Computed values

| crystal | space group | case | theory | VBM depth below vacuum [eV] |
|---|---|---|---|---|
| Cu2CdSiTe2S2 | C2 | (001) surface, ending in half a plane of Cd over Te, from the bulk band edges | DFT-HSE06 | 5.2 |
| Cu(O2)F3 | P2/m | (001) surface, ending in F over CuF, from the bulk band edges | r2SCAN+rVV10 | 8.6 |
| (11-1)-oriented monoclinic ordered AgGaTe1.5Se0.5 surface | C2 | outermost layer Te, subsurface AgGa, from the bulk band edges | DFT-HSE06 | 5.5 |
| (11-1)-oriented triclinic Ag2BaGeS3Se surface | P1 | outermost layer Ag, subsurface 2 S, from the bulk band edges | DFT-HSE06 | 5.1 |